First-principles data

HISS gives V_O + N near the interface of a-Al2O3 on a-InGa3Zn2O8 (in the amorphous Al2O3, 5.2 Å away from interface 1) (remark: one site in one model; not checked against measurements) a binding energy (positive if bound) relative to a free N atom (charge +1 before and after) of 4.24 eV and a binding energy (positive if bound) relative to a free N atom (charge 0 before and after) of 6.27 eV.
HSE06 gives V_O + N near the interface of a-HfO2 on a-InGaZn4O7 (in the amorphous HfO2, 0.2 Å away from interface 1) (remark: one site in one model; not checked against measurements) a binding energy (positive if bound) relative to a free N atom (charge 0 before and after) of 5.45 eV.
HISS gives V_O + N near the interface of a-Al2O3 on a-InGaZn4O7 (in the amorphous Al2O3, 0.1 Å away from interface 1) (remark: one site in one model; a nearby site is lower; a lower state of another sort isn't counted; a lower structure may be missing; includes a wider rearrangement of the stack; not checked against measurements) a binding energy (positive if bound) relative to a free N atom (charge +2 before and after) of 2.61 eV, a binding energy (positive if bound) relative to a free N atom (Fermi level at the VBM of amorphous InGaZn4O7) of 3.66 eV and a binding energy (positive if bound) relative to a free N atom (Fermi level at mid-gap of amorphous InGaZn4O7) of 2.61 eV.
HSE06 gives V_O + N near the interface of a-Al2O3 on a-InGaZnO4 (in the amorphous InGaZnO4, 2.4 Å away from interface 1) (remark: one site in one model; includes a wider rearrangement of the stack; not checked against measurements) a binding energy (positive if bound) relative to a free N atom (charge +1 before and after) of 3.84 eV.
r2SCAN gives an O vacancy with added N near the interface of monoclinic HfO2(001) on amorphous SiO2 (d = 0.2 Å from interface 1 into m-HfO2) (remark: one site in one model; the defect moves or rebonds away from this site; not checked against measurements) a binding energy (positive if bound) relative to a free N atom (Fermi level at mid-gap of monoclinic HfO2) of 4.26 eV.
HSE06 gives an O vacancy with added N near the interface of amorphous HfO2 on amorphous InGa3Zn2O8 (5.8 Å into the amorphous HfO2 from interface 1) (remark: one site in one model; a lower structure may be missing; not checked against measurements) a binding energy (positive if bound) relative to a free N atom (Fermi level at the CBM of amorphous InGa3Zn2O8) of 2.54 eV.
HISS gives V_O + N near the interface of a-SiO2 on a-InGaZnO4 (in the amorphous InGaZnO4, 1.3 Å away from interface 1) (remark: one site in one model; not checked against measurements) a binding energy (positive if bound) relative to a free N atom (charge +1 before and after) of 2.86 eV, a binding energy (positive if bound) relative to a free N atom (charge 0 before and after) of 4.07 eV and a binding energy (positive if bound) relative to a free N atom (Fermi level at the CBM of amorphous InGaZnO4) of 4.79 eV.
HISS gives V_O + N near the interface of a-HfO2 on a-In3GaZn2O8 (in the amorphous HfO2, 0.1 Å away from interface 1) (remark: one site in one model; not checked against measurements) a binding energy (positive if bound) relative to a free N atom (charge 0 before and after) of 5.01 eV.